Simulation summary

formula, symmetry, theory, remark, formation energy [eV/atom]
AgAl3 intermetallic, "P6_3/mmc, no. 194", LDA, doubtful: it includes the strain energy of another functional's geometry, 0.15
tantalum tungsten silicide (Ta5WSi8), "Amm2, no. 38", PBEsol, -, -0.43
Cu2ZnSnS2Se2, "C2, no. 5", PET-OMAD-S (machine-learned potential), -, -0.43
RuAgP, F-43m, HSE06, doubtful: it includes the strain energy of another functional's geometry, 0.08
silver cadmium aluminum sulfide (AgCd2AlS4), "Ama2, no. 40", SevenNet-0 (machine-learned potential), -, -0.65
PtNi2CuAl4 intermetallic, "P4mm, no. 99", LDA, doubtful: it includes the strain energy of another functional's geometry, -0.64
Ti2InAl intermetallic, "P4/mmm, no. 123", r2SCAN+SOC, -, -0.36
MnFe6Ge6, P6/mmm, PBEsol, -, -0.17
Mg2Zn2S3Se, "C2/m, no. 12", r²SCAN, doubtful: it includes the strain energy of another functional's geometry, -1.14
Sn4SiGe3, "R3m, no. 160", LDA, -, 0.10
C2H4P4, "Cc, no. 9", MS-B86bl, doubtful: it includes the strain energy of another functional's geometry, 0.10
ZrTiMn2Co2, P-4m2, PBEsol, -, -0.30
Zr2IrRu3, R-3m, PET-OMat-S (machine-learned potential), -, -0.44
SrPtPb intermetallic, "P2_13, no. 198", SCAN+rVV10, doubtful: it includes the strain energy of another functional's geometry, -0.75
CrRhGa intermetallic, "P3m1, no. 156", r²SCAN, -, -0.32
GaBAl3O8, "Cm, no. 8", PBEsol, -, -2.51